Simulation summary

Calculations on vacancy-assisted lithium migration in W$_{2}$C in P$\bar{3}$1m (substitutional on the W site, paired with V_W) with DFT (r2SCAN) yield a Bader charge of Li (in the lowest state) of 0.86 e, a magnetic moment of Li (in the lowest state) of 0 μB, a relaxation volume (in the lowest state) of -6.4 Å³ and a shortest Li-C distance (in the lowest state) of 2.05 Å.

With DFT (r2SCAN), we obtain for a nearest-neighbor Li$_{i}$–Be$_{Ga}$ pair in β-Ga$_{2}$O$_{3}$ in C2/m (charge 0, on the Ga site with 4 O at 1.84 to 1.87 Å, atom: Li with 4 O at 1.79 to 1.94 Å, 1 Ga at 2.26 Å and 1 Be at 2.27 Å, part of the defect) a Bader charge of Li (ground state) of 0.83 e.

Calculations on Li$_{Ti}$ in TiB$_{2}$ in P6/mmm with DFT (r2SCAN) yield a Bader charge of Li of 0.87 e, a magnetic moment of Li of 0 μB, a relaxation volume of -0.4 Å³, a shortest Li-B distance of 2.37 Å and a shortest Li-Ti distance of 3.01 Å.